Ba6Au5Sb (Immm); DFT (r2SCAN); abs. cross section per particle volume (small sphere in water, 400–700 nm): 28 μm²/μm³; abs. cross section per particle volume (small sphere in water, 700–1350 nm): 11 μm²/μm³
trigonal Cs₃LaNb₂O₈ (P3̄m1); DFT (r2SCAN); E_above_hull: 6 meV atom⁻¹; E_coh: 5.79 eV/atom; D_calc: 4.66 g cm⁻³
orthorhombic BaVOF₅ (Pbcm); DFT (r2SCAN); 5p orbital population per Ba atom (occupied states): 6.0; centroid of the occupied Ba 5p PDOS (E_VBM = 0): -8.63 eV; 3d orbital population per V atom (occupied states): 2.7; centroid of the occupied V 3d PDOS (E_VBM = 0): -3.01 eV; 2p orbital population per O atom (occupied states): 4.4; centroid of the occupied O 2p PDOS (E_VBM = 0): -1.24 eV
rhombohedral ScVO₃ (R3̄); r2SCAN+U; stiffness coefficient c11: 327 GPa; stiffness coefficient c12: 178 GPa; stiffness coefficient c13: 134 GPa; stiffness coefficient c33: 291 GPa; stiffness coefficient c44: 87.9 GPa; stiffness coefficient c14: 8.1 GPa